{"formula": "Pd3Si", "sg": "Pnma", "case": "r2SCAN structure, axes c < a < b", "xc": "DFT-PBEsol", "⟨vF⟩ [×10⁵ m/s]": 4.68}
{"formula": "Ba3Pt4Al4", "sg": "Cmcm", "case": "r2SCAN structure, axes b < a < c", "xc": "LAK", "⟨vF⟩ [×10⁵ m/s]": 4.04}
{"formula": "RuNbB", "sg": "Pmma", "case": "r2SCAN-relaxed structure, b < c < a", "xc": "hybrid DFT (HSE06)", "⟨vF⟩ [×10⁵ m/s]": 4.11}
{"formula": "rock-salt ScS", "sg": "Fm-3m", "case": "r2SCAN structure", "xc": "DFT-PBEsol", "⟨vF⟩ [×10⁵ m/s]": 7.67}
{"formula": "Heusler InAg2Li", "sg": "Fm-3m", "case": "relaxed using the r2SCAN functional", "xc": "hybrid DFT (HSE06)", "⟨vF⟩ [×10⁵ m/s]": 14.7}
{"formula": "AgCu4Zr", "sg": "F-43m", "case": "relaxed using the r2SCAN functional", "xc": "DFT-PBEsol", "⟨vF⟩ [×10⁵ m/s]": 3.73}
{"formula": "La7Ni3", "sg": "P63mc", "case": "r2SCAN structure", "xc": "DFT (r2SCAN)", "⟨vF⟩ [×10⁵ m/s]": 2.12}
{"formula": "Pt2Ca", "sg": "P6_3/mmc", "case": "relaxed using the r2SCAN functional", "xc": "hybrid DFT (HSE06)", "⟨vF⟩ [×10⁵ m/s]": 5.19}
{"formula": "CdPdLa", "sg": "P-62m", "case": "relaxed using the r2SCAN functional", "xc": "hybrid DFT (HSE06)", "⟨vF⟩ [×10⁵ m/s]": 4.76}
{"formula": "PdNiAs", "sg": "P-62m", "case": "relaxed using the r2SCAN functional", "xc": "DFT-PBEsol", "⟨vF⟩ [×10⁵ m/s]": 3.91}
{"formula": "Y3Ni6Al2", "sg": "Im-3m", "case": "r2SCAN structure", "xc": "LAK", "⟨vF⟩ [×10⁵ m/s]": 2.78}
{"formula": "Li2La2Ge3", "sg": "Cmcm", "case": "r2SCAN structure, axes a < c < b", "xc": "r²SCAN with spin–orbit coupling", "⟨vF⟩ [×10⁵ m/s]": 3.95}